DFT results

We ran HSE on tetragonal Ta5Pd2 (space group I4/mmm, No. 139) (under biaxial strain of +2.4% in the (001) plane, other dimensions fixed) and found that its DOS within ~0.2 eV of EF is 0.732 states/eV per atom, its total energy per atom referenced to zero strain is 28.19 meV/atom and its half-trace of the in-plane stress tensor (compression negative) is 10.22 GPa. When orthorhombic NbMo3 (space group Immm, No. 71) (at a pressure of 8 GPa) is calculated with HSE, the DOS within ~0.2 eV of EF is 0.382 states/eV per atom and the ⟨vF⟩ is 8.852 10⁵ m/s. When tetragonal TaRh (space group P4/nmm, No. 129) is calculated with HSE, the DOS within ~0.2 eV of EF is 0.558 states/eV per atom and the ⟨vF⟩ is 4.629 10⁵ m/s. When tetragonal La3Ge (space group I4/mmm, No. 139) is calculated with AM05, the DOS within ~0.2 eV of EF is 1.176 states/eV per atom and the ⟨vF⟩ is 4.173 10⁵ m/s. We ran GGA-PBEsol on rhombohedral Ti2NP (space group R3m, No. 160) and found that its DOS within ~0.2 eV of EF is 0.132 states/eV per atom, its polycrystalline shear modulus in the Voigt-Reuss-Hill approximation is 147.3 GPa, its VRH-averaged elastic modulus E is 358.6 GPa, its elastic tensor component C11 is 365.4 GPa, its elastic tensor component C12 is 97.92 GPa and its elastic tensor component C13 is 143.8 GPa. When tetragonal YNi2Si2 (space group I4/mmm, No. 139) ((110) in-plane biaxial strain of -2%) is calculated with GGA-PBEsol, the DOS within ~0.2 eV of EF is 0.584 states/eV per atom, the total energy per atom referenced to zero strain is 9.130 meV/atom and the half-trace of the in-plane stress tensor (compression negative) is -4.942 GPa. We ran PBEsol+SOC on Heusler HfCo2Sn (space group Fm-3m, No. 225) and found that its DOS within ~0.2 eV of EF is 0.395 states/eV per atom, its largest local magnetic moment (spin contribution) is 1.051 Bohr magnetons and its maximum absolute site-resolved orbital moment m_orb is 0.064 Bohr magnetons. When cubic CdPd2Cu (space group Fm-3m, No. 225) (using the ZnPd2Cu cell parameters) is calculated with PBEsol+SOC, the DOS within ~0.2 eV of EF is 0.199 states/eV per atom. When orthorhombic TaNb2Mo3 (space group Amm2, No. 38) is calculated with r²SCAN, the DOS within ~0.2 eV of EF is 0.631 states/eV per atom, the direction-averaged ωp is 7.377 eV and the ⟨ρλ⟩ (orientational average) is 7.201 10⁻¹⁶ Ω m². We ran GGA-PBEsol on MoNi2Al (space group P4/mmm) (+3% shear strain between [110] and [001]) and found that its DOS within ~0.2 eV of EF is 0.768 states/eV per atom, its ⟨vF⟩ is 3.852 10⁵ m/s, its total energy per atom referenced to zero strain is 5.391 meV/atom and its shear stress component is 4.739 GPa. We ran HSE03 on tetragonal Ni4AgAl5 (space group P4/mmm, No. 123) and found that its DOS within ~0.2 eV of EF is 0.282 states/eV per atom. When alpha-Sn (space group Fd-3m) is calculated with GGA-PBEsol, the DOS within ~0.2 eV of EF is 0.070 states/eV per atom.